Computed values

HISS predicts that H-decorated O vacancy near the interface of amorphous SiO2 on amorphous InGaZnO4 (interface model 2) (3.2 Å into the amorphous InGaZnO4 from interface 1) (remark: one site in one model; includes a wider rearrangement of the stack; not checked against measurements) has an energy required to remove the H atom to a free neutral atom at fixed defect charge +1 of 4.05 eV and a dissociation energy for release of a free H atom, EF = E_CBM of a-InGaZnO4 of 3.14 eV.

r2SCAN gives substitutional Al on an Ga site with added H near the amorphous HfO2/amorphous InGaZnO4 interface (1.0 Å into the amorphous InGaZnO4 from interface 1) (remark: one site in one model; not checked against measurements) an energy required to remove the H atom to a free atom, with the Fermi level at the VBM of amorphous InGaZnO4 of 5.36 eV, an E_bind of H (isolated-atom reference, positive = stable against loss of the atom), EF at mid-gap of amorphous InGaZnO4 of 4.60 eV and a dissociation energy for release of a free H atom, EF = E_CBM of a-InGaZnO4 of 3.85 eV.

HSE06 predicts that an O vacancy with added H near the interface of amorphous Al2O3 on amorphous InGa3Zn2O8 (2.0 Å into the amorphous Al2O3 from interface 1) (remark: one site in one model; includes a wider rearrangement of the stack; not checked against measurements) has an energy required to remove the H atom to a free neutral atom at fixed defect charge +1 of 3.70 eV.

HSE06 gives an As dangling bond (backed by one As, one Ga and one In) with added H near the interface of Al2O3 on As-terminated In0.5Ga0.5As(001) (0.9 Å into the In0.5Ga0.5As from interface 1, the upper As-terminated (001) face of In0.5Ga0.5As against Al2O3) (remark: one site in one model; a lower structure may be missing; not checked against measurements) an energy released on binding a free H atom with the Fermi level in the middle of the In0.5Ga0.5As band gap of 2.73 eV and a H removal energy referenced to the free atom at EF = Ev + Eg of In0.5Ga0.5As (positive if bound) of 2.47 eV.

r2SCAN gives an In vacancy with added H near the interface of amorphous Al2O3 on amorphous In3GaZn2O8 (2.3 Å into the amorphous In3GaZn2O8 from interface 1) (remark: one site in one model; includes a wider rearrangement of the stack; the defect moves or rebonds away from this site; not checked against measurements) an energy required to remove the H atom to a free neutral atom at fixed defect charge +2 of 4.46 eV, an energy required to remove the H atom to a free neutral atom at fixed defect charge -2 of 4.66 eV and a dissociation energy for release of a free H atom, EF = E_CBM of a-In3GaZn2O8 of 4.45 eV.

r2SCAN gives N occupying a lattice site of Si with additional H near the interface between a film of Al2O3 and its Si(001) substrate (3.5 Å into the Si from interface 1, the upper (001) face of Si against Al2O3) (remark: one site in one model; not checked against measurements) an energy required to remove the H atom to a free neutral atom at fixed defect charge -1 of 2.45 eV.

HSE06 gives an O vacancy with added H near the interface of amorphous HfO2 on amorphous InGaZn4O7 (0.9 Å into the amorphous InGaZn4O7 from interface 2) (remark: one site in one model; a nearby site is lower; a lower state of another sort isn't counted; a lower structure may be missing; the passivant doesn't stay bonded at the defect; its depth differs with its charge; not checked against measurements) an energy required to remove the H atom to a free atom, with the Fermi level at the VBM of amorphous InGaZn4O7 of 5.38 eV.

r2SCAN predicts that substitutional Mg on an In site with added H near the amorphous HfO2/amorphous In2O3 interface (3.0 Å into the amorphous In2O3 from interface 1) (remark: one site in one model; not checked against measurements) has an energy required to remove the H atom to a free neutral atom at fixed defect charge 0 of 5.25 eV and a dissociation energy for release of a free H atom, EF = E_CBM of a-In2O3 of 4.39 eV.

HISS predicts that Ge_3≡Ge• + H near the SiO2/Ge(001) interface (0.7 Å into the Ge from interface 1) (remark: one site in one model; a lower structure may be missing; not checked against measurements) has an energy required to remove the H atom to a free neutral atom at fixed defect charge 0 of 3.19 eV, a binding energy Eb with respect to a free H atom (EF at the Ge VBM, Eb > 0 if bound) of 3.19 eV, a hydrogen binding energy referenced to the free atom for a Fermi level in the middle of the germanium band gap (positive when bound) of 2.96 eV and an Eb vs. free H atom (EF = EC of Ge, positive if bound) of 2.49 eV.

r2SCAN predicts that substitutional Ge on an In site with added H near the amorphous HfO2/amorphous In3GaZn2O8 interface (3.3 Å into the amorphous In3GaZn2O8 from interface 1) (remark: one site in one model; not checked against measurements) has an energy required to remove the H atom to a free neutral atom at fixed defect charge +1 of 1.85 eV.

HSE06 predicts that an N dangling bond (backed by three Ga) with added H near the interface of Al2O3 on Al0.25Ga0.75N(0001) (1.2 Å into the Al0.25Ga0.75N from interface 2, the N face, (000-1), of Al0.25Ga0.75N against Al2O3) (remark: one site in one model; a lower structure may be missing; not checked against measurements) has an energy required to remove the H atom to a free neutral atom at fixed defect charge 0 of 4.82 eV, an energy released on binding a free H atom when EF lies at the top of the Al0.25Ga0.75N valence band of 4.82 eV, an energy released on binding a free H atom with the Fermi level in the middle of the Al0.25Ga0.75N band gap of 4.49 eV and a H removal energy referenced to the free atom at EF = Ev + Eg of Al0.25Ga0.75N (positive if bound) of 2.63 eV.

HSE06+D3(BJ) predicts that an O vacancy with added H near the interface of amorphous HfO2 on monolayer WSe2 (2.0 Å into the amorphous HfO2 from interface 1) (remark: one site in one model; the defect moves or rebonds away from this site; includes a wider rearrangement of the stack; a lower structure may be missing; not checked against measurements) has a binding energy (positive if bound) relative to a free H atom (Fermi level at the CBM of monolayer WSe2) of 3.47 eV.

r2SCAN gives substitutional Al on an Ga site with added H near the amorphous HfO2/amorphous InGa3Zn2O8 interface (3.0 Å into the amorphous InGa3Zn2O8 from interface 1) (remark: one site in one model; not checked against measurements) an energy required to remove the H atom to a free atom, with the Fermi level at the VBM of amorphous InGa3Zn2O8 of 4.99 eV, an E_bind of H (isolated-atom reference, positive = stable against loss of the atom), EF at mid-gap of amorphous InGa3Zn2O8 of 4.14 eV and a dissociation energy for release of a free H atom, EF = E_CBM of a-InGa3Zn2O8 of 3.28 eV.

HSE06 gives an In dangling bond (backed by two P and one O) with added H near the interface of Al2O3 on In-terminated InP(001) (0.4 Å into the InP from interface 1, the upper cation-terminated (001) face of InP against Al2O3) (remark: one site in one model; a lower structure may be missing; not checked against measurements) an energy required to remove the H atom to a free neutral atom at fixed defect charge 0 of 2.76 eV and a H removal energy referenced to the free atom at EF = Ev + Eg of InP (positive if bound) of 2.76 eV.

HSE06 predicts that a complex of added hydrogen and a trivalent carbon center (back-bonded to three Si) near the interface in structural model 3 of SiO2-covered polar-face 4H-SiC (0.9 Å into the 4H-SiC from interface 2, the C face, (000-1), of 4H-SiC against SiO2) (remark: one site in one model; a lower structure may be missing; this method missed its lab check) has an energy required to remove the H atom to a free neutral atom at fixed defect charge 0 of 4.49 eV, a BE vs. free H atom (EF at 4H-SiC VB edge, positive = bound) of 4.49 eV, a H removal energy referenced to the free atom at EF = (Ec + Ev)/2 of 4H-SiC (positive if bound) of 4.49 eV and a binding energy relative to an isolated H atom with the Fermi level at the conduction band minimum of 4H-SiC (positive = bound) of 3.17 eV.

HISS gives Fe on Ga's site with added H near the interface of amorphous Al2O3 on amorphous InGaZnO4 (2.3 Å into the amorphous InGaZnO4 from interface 1) (remark: one site in one model; not checked against measurements) an energy required to remove the H atom to a free neutral atom at fixed defect charge +2 of 5.92 eV, an energy required to remove the H atom to a free neutral atom at fixed defect charge +1 of 5.28 eV, an energy required to remove the H atom to a free neutral atom at fixed defect charge 0 of 3.39 eV, an energy required to remove the H atom to a free atom, with the Fermi level at the VBM of amorphous InGaZnO4 of 5.92 eV, an E_bind of H (isolated-atom reference, positive = stable against loss of the atom), EF at mid-gap of amorphous InGaZnO4 of 4.86 eV and a dissociation energy for release of a free H atom, EF = E_CBM of a-InGaZnO4 of 3.39 eV.

HISS gives a complex of hydrogen with a Ge dangling bond (back-bonded to 2 Ge + 1 O) in the near-interface region of HfO2 on Ge(001) (0.3 Å into the Ge from interface 2, the lower (001) face of Ge against HfO2) (remark: one site in one model; a lower structure may be missing; not checked against measurements) an energy required to remove the H atom to a free neutral atom at fixed defect charge 0 of 3.16 eV, a binding energy Eb with respect to a free H atom (EF at the Ge VBM, Eb > 0 if bound) of 3.16 eV, a hydrogen binding energy referenced to the free atom for a Fermi level in the middle of the germanium band gap (positive when bound) of 2.97 eV and an Eb vs. free H atom (EF = EC of Ge, positive if bound) of 2.51 eV.

r2SCAN predicts that a Si dangling bond (backed by one Ge, one O and one Si) with added H near the interface of HfO2/SiO2 on Si0.5Ge0.5(001) strained to Si (0.6 Å into the Si0.5Ge0.5 from interface 1, the upper (001) face of Si0.5Ge0.5 against SiO2) (remark: one site in one model; a lower structure may be missing; the same calculation in HSE06 missed its lab check) has an energy required to remove the H atom to a free neutral atom at fixed defect charge 0 of 3.55 eV, an energy released on binding a free H atom when EF lies at the top of the Si0.5Ge0.5 valence band of 3.55 eV, an energy released on binding a free H atom with the Fermi level in the middle of the Si0.5Ge0.5 band gap of 3.55 eV and a H removal energy referenced to the free atom at EF = Ev + Eg of Si0.5Ge0.5 (positive if bound) of 3.55 eV.

HISS predicts that substitutional N on an O site with added H near the amorphous Al2O3/amorphous InGaZn4O7 interface (6.4 Å into the amorphous InGaZn4O7 from interface 1) (remark: one site in one model; includes a wider rearrangement of the stack; not checked against measurements) has an energy required to remove the H atom to a free neutral atom at fixed defect charge +2 of 3.82 eV, an energy required to remove the H atom to a free neutral atom at fixed defect charge +1 of 3.27 eV, an energy required to remove the H atom to a free neutral atom at fixed defect charge 0 of 4.80 eV, an energy required to remove the H atom to a free atom, with the Fermi level at the VBM of amorphous InGaZn4O7 of 5.37 eV and a dissociation energy for release of a free H atom, EF = E_CBM of a-InGaZn4O7 of 2.81 eV.

HSE06 gives the oxygen vacancy after H addition in the near-interface region of Al2O3 (amorphous) on In2O3(001) (bixbyite) (5.2 Å into the amorphous Al2O3 from interface 1) (remark: one site in one model; the defect moves or rebonds away from this site; the passivant doesn't stay bonded at the defect; includes a wider rearrangement of the stack; not checked against measurements) a hydrogen binding energy referenced to the isolated atom in the n-type limit (Fermi energy at the CBM of bixbyite In2O3, positive if favorable) of 5.58 eV.

HSE06 gives an N dangling bond (backed by two Si) with added H near the interface of SiO2 on Si3N4 (0.4 Å into the amorphous Si3N4 from interface 1) (remark: one site in one model; a lower structure may be missing; not checked against measurements) an energy required to remove the H atom to a free neutral atom at fixed defect charge 0 of 5.02 eV, an energy required to remove the H atom to a free atom, with the Fermi level at the VBM of amorphous Si3N4 of 5.02 eV, an E_bind of H (isolated-atom reference, positive = stable against loss of the atom), EF at mid-gap of amorphous Si3N4 of 3.57 eV and a dissociation energy for release of a free H atom, EF = E_CBM of a-Si3N4 of 1.35 eV.

HSE06 predicts that a regular Si-Si bond with added H near the interface of Si4O5N2 on Si(001) (1.0 Å into the Si from interface 1) (remark: one site in one model; the defect moves or rebonds away from this site; not checked against measurements) has an energy required to remove the H atom to a free neutral atom at fixed defect charge 0 of 1.43 eV and an Eb vs. free H atom (EF = EC of Si, positive if bound) of 1.43 eV.